Calculated properties

At the r²SCAN level, Sr₂PdAu₃Ge₄ (Ibam) (Ibam order with 50% unlike pairs) shows an average DOS within approximately ±0.4 eV of the Fermi level of 0.372 states/eV per atom and a relative energy E_rel (reference: C222 ordering) of 0.030 meV/atom.
At the r2SCAN+rVV10 level, CoNiAl₂ (P4/mmm) (+3% biaxial strain in the (001) plane) shows an average DOS within approximately ±0.2 eV of the Fermi level of 0.349 states/eV per atom, an average Fermi velocity of 6.457 10⁵ m/s, a near-EF spin polarization of 26.30 % and a largest local spin magnetic moment μ_spin of 0.763 Bohr magnetons.
According to PBE, Mg₂AsBr (R3m) (at 2 GPa) has a mean atomic volume of 27.6 Å^3/atom.
At the rev-vdW-DF2 level, NaSb2NbO6 (P4mm) (at 2 GPa) shows a mh* (harmonic average over directions) of 1.048 m₀.
According to HSE06, Mo₂S₂SeTe (P3m1) has a calculated electronic band gap of 0.73 eV.
According to MACE-MPA-0 (machine-learned potential), MnFeGa₂F₁₀ (C2/m) (+3% biaxial strain in the (001) plane) has an E_strain of 9.400 meV/atom and an average in-plane stress (tensile positive) of 3.680 GPa.
At the r2SCAN+D3(BJ) level, WNb2ReS8 (Pmm2) (-3% biaxial strain in the (001) plane) shows a mean atomic volume of 17.5 Å^3/atom.
At the r²SCAN level, In₂Ga₃AlAs₆ (P1) (+1.2% biaxial strain in the (001) plane) shows a cell length a of 4.143 Å, a b-axis lattice constant of 6.720 Å, a unit-cell parameter c of 10.98 Å, a density of 5.063 g/cc, an average nearest-neighbor distance of 2.495 Å and a shortest Ga nearest-neighbour distance of 2.457 Å.
At the HSE06 level, a 2D sheet of HfSnS₄ shows a calculated smallest direct gap of 1.870 eV.
According to PET-OMAD-S+D3(BJ) (machine-learned potential), SiO2 (Fd-3m) (+2% biaxial strain in the (110) plane, other dimensions held) has an E_strain of 13.98 meV/atom and an average in-plane stress (tensile positive) of 6.316 GPa.
In the lab, Sb2O3 (senarmontite, Fd-3m) shows a band gap of 4.2 eV. At the PBEsol level, Sb₂O₃ (P-3m1) shows a calculated electronic band gap of 0.32 eV.
At the PBEsol level, Pb₃Ti₂SnO₉ (Pm) shows an E_f of -2.10 eV/atom.